Computed values

Calculations on Cd2MgSe3 (P3m1, trigonal) with PET-OMat-S+D3(BJ) (machine-learned potential) yield a volume per atom of 27.7 Å³ per atom.
Calculations on HgMg3Te4 (P-43m, cubic) (pressure: 6 GPa) with WC yield a volume per atom of 29.9 Å³ per atom.
Calculations on Ba2Sc2O5 (P4/mmm) (at 9 GPa) with DFT-r2SCAN yield a lowest zone-center optical phonon frequency (negative if imaginary) of 97.61 cm-1.
Calculations on Au5Sc (P4/mmm, tetragonal) (constrained to the YAu5 lattice) with optB88-vdW yield a calculated bandgap of 0.00 eV.
With DFT-r2SCAN, we obtain for CrZr5 (Cmmm, orthorhombic) a net spin moment of 0.29 μB/atom.
Calculations on La3Cs3S3Te2Se (Cm, monoclinic) with HISS (remark: doubtful) yield an electron effective mass m* of 0.52 m0.
Calculations on ZnRuY2 (P4/mmm, tetragonal) with MACE-MPA-0 (machine-learned potential) yield a formation energy of -0.39 eV per atom.
Calculations on Ba2InO3F (P4/nmm) (-1% biaxial strain in the (001) plane) with GW (G0W0@HSE06) yield a calculated direct band gap of 5.204 eV.